DFT results

Formula, Space group, Case, Functional, Remark, Result
V3Pd2Pt, P4/mmm, +0.8% uniaxial strain along [110], DFT-PBEsol, -, computed Eg 0.0 eV
TiNi6Ge6, P6/mmm, -, MACE-MPA-0 (machine-learned potential), -, bulk modulus 159 GPa
HgPbMn2Te4, C2/m, -, PET-OMat-S (machine-learned potential), without LO-TO splitting, top zone-centre optical mode 179 cm⁻¹
alpha-Sn, Fd-3m, applied [001]–[110] shear of +4.5%, MACE-MPA-0 (machine-learned potential), -, energy relative to the unstrained structure 2.719 meV atom⁻¹; τ_shear 0.539 GPa